Computed values

DD-RSH-CAM with spin-orbit coupling gives ordered Ga₀.₅Al₀.₅As (R3m) a calculated band gap of 1.95 eV.
PBE+U predicts that NiReF₆ (R3̄) has a magnetic moment of 0.12 μB per atom.
r2SCAN+rVV10 gives K₄Se₃ (R3̄m) a volume of 34.1 Å³ per atom.
r2SCAN gives Cu₂MnO₄ (P2₁/c) a magnetic moment of 0.14 μB per atom.
PBEsol gives NpNiB₄ (Pbam) a volume of 9.3 Å³ per atom.
r2SCANh gives LiAlS₂ (Pna2₁) a formation energy of -1.51 eV per atom.
r2SCAN predicts that Li₂ScNbSn₂ (P3̄m1) has a volume of 18.5 Å³ per atom.
PBE gives BaMn₂Sb₂ (I4/mmm) a formation energy of -0.40 eV per atom.
r2SCAN gives K₂Np₃O₁₀ (I4/mmm) a density of 7.10 g/cm³ and a cohesive energy of 5.66 eV/atom.
HSE06 predicts that Na₃Lu₄AuO₈ (R3̄m) has a calculated band gap of 3.68 eV.
PBE gives W3As2O12 (P31m) a magnetic moment of 0.00 μB per atom.
r2SCAN+rVV10 predicts that Sm₅Mg₄N₇S₄ (P4/mmm) has a volume of 16.9 Å³ per atom.
r2SCAN gives Ni₃Zn₂Al (P4/mmm) a bulk modulus of 171 GPa.
r2SCAN gives AcCuNb₂O₇ (P2/m) a density of 6.02 g/cm³, an energy above competing phases of 50 meV/atom and a cohesive energy of 6.44 eV/atom.
r2SCAN gives KRu₃O₆ (P1̄) a volume of 14.4 Å³ per atom.
r2SCAN+rVV10 predicts that Ti2CCl2 (P-3m1) has a magnetic moment of 0.00 μB per atom.
r2SCAN gives ZnNi₂TeO₆ (R3) a formation energy of -1.26 eV per atom.
r2SCAN+U predicts that MgMnF5 (P-1) has a magnetic moment of 0.00 μB per atom.
r2SCAN+U predicts that Sr₄Mn₃O₉ (I4mm) has a density of 5.38 g/cm³ and an energy above competing phases of 26 meV/atom.
r2SCAN gives BeSiN₂ (P2₁2₁2₁) a magnetic moment of 0.00 μB per atom.
r2SCAN gives LiAuTe (P6₃mc) (spin-unpolarized) a formation energy of -0.57 eV per atom.
r2SCAN+rVV10 gives HfBO (P3̄m1) a magnetic moment of 0.00 μB per atom.
HSE06 gives RbBa₂Nb₃O₁₀ (P4/mmm) a calculated least direct gap of 3.23 eV.
HSE06 gives MgHgO2 (R-3m) a calculated least direct gap of 3.76 eV, a density of 7.94 g/cm³ and an energy above competing phases of 16 meV/atom.